Simulation summary

Task: estimate the r2SCAN+SOC result for SrCo2Ga2 in Fddd.
Answer: magnetocrystalline anisotropy constant 0.034 MJ/m³ and magnetic anisotropy energy (MAE) 0.0099 meV per magnetic atom

Task: estimate the r2SCAN+rVV10 result for Au1 Pa1 Rb1 Se3 in No. 63.
Answer: electric field gradient (EFG) V_zz at gold nuclei -10.2 ×10²¹ V/m² and asymmetry parameter of the electric field gradient at Au 0.21

Task: estimate the r²SCAN result for Ir2 Si3 Y3 in No. 63.
Answer: electric field gradient (EFG) V_zz at iridium nuclei 14.0 ×10²¹ V/m², asymmetry parameter of the electric field gradient at Ir 0.70, Ir quadrupolar coupling constant C_Q (absolute value) 276 MHz and highest Ir NQR frequency 149 MHz

Task: estimate the GW (G₀W₀@r2SCAN) result for iron trigallide in No. 136.
Answer: calculated energy band gap 0.65 eV

Q: What does r2SCAN+SOC give for Cr3Rh4Ge in I4/mmm?
A: The Ge orbital magnetic moment (spin quantization axis along c) is -0.002 Bohr magnetons and the orbital moment per Ge atom (M ∥ a) is 0.000 Bohr magnetons.

Task: estimate the r2SCAN+SOC result for Co1 Li1 Na1 O3 in No. 15.
Answer: Co orbital magnetic moment (spin quantization axis along [0.93 0 1]) 0.022 Bohr magnetons

Q: What does HSE06+SOC give for In₀.₃₁₂₅Al₀.₆₈₇₅N/Al₀.₂₅Ga₀.₇₅N on a (101̄0) GaN substrate (remark: this method failed a lab check: barrier for holes)?
A: The valence band offset (first layer relative to the second layer) is -0.047 eV.

Task: estimate the HSE06+SOC result for Al2 Bi1 Se4 in No. 126.
Answer: Seebeck coefficient along a at zero doping and T = 900 K -45 uV/K and undoped c-axis Seebeck coefficient at 900 K 334 uV/K

Q: What does r2SCAN+SOC give for B1 Fe1 Mo1 in No. 63?
A: The Fe orbital magnetic moment (spin quantization axis along c) is 0.058 Bohr magnetons and the orbital moment per Fe atom (M ∥ a) is 0.055 Bohr magnetons.

Q: What does r2SCAN+rVV10 give for zirconium monochloride in No. 164?
A: The elastic stiffness C44 is 9.9 GPa.

Task: estimate the r²SCAN result for Ba6 In2 Zn1 in No. 136.
Answer: In quadrupolar coupling constant C_Q (absolute value) 75.4 MHz and highest In NQR frequency 12.5 MHz

Task: estimate the r2SCAN+SOC result for Cs3Bi2Br9 in P-3m1.
Answer: intrinsic Seebeck coefficient at 900 K -238 uV/K